crystal; symmetry; method; remark; heat of formation [eV/atom]
Sr2Ag2HfSe5; C2/m; DFT-PBEsol; -; -1.22
Ga3PAs2; Pmm2; N12; -; -0.36
ZnNa2SiS4; I-4, no. 82; DFT-PBEsol; -; -0.98
ordered InP0.5As0.25Sb0.25; R3m, no. 160; PET-OMat-S (machine-learned potential); -; -0.16
intermetallic Ru2Al3; I4/mmm, no. 139; r²SCAN+D3(BJ); -; -0.78
ordered Ta0.5Nb0.5Ru2Ir; I4/mmm, no. 139; DFT-r2SCAN; -; -0.39
CuHg2AlSe2S2; Fmm2; PBEsol+D3(BJ); -; -0.45
intermetallic Ti2WIn; P4/mmm, no. 123; r²SCAN+rVV10; -; -0.23
strontium palladium bromide SrPdBr6; R-3m, no. 166; mBEEF; -; -1.16
intermetallic Mg2Y3Zn; P-3m1, no. 164; PET-OMAD-S (machine-learned potential); -; -0.16
strontium triarsenide (SrAs3); C2/m, no. 12; WC; doubtful: it includes the strain energy of another functional's geometry; -0.60
CsAsS2; Cm, no. 8; DFT-PBEsol; -; -0.55
ZnInF5; C2/c; DFT-PBEsol; -; -2.38
intermetallic ScPt2Ga; I4/mmm, no. 139; r²SCAN+SOC; -; -1.03
ordered Hf0.5Zr1.5Cu; P4mm, no. 99; DFT-PBEsol; -; -0.14
NiSiP2; P-4m2; revTPSS; -; -0.20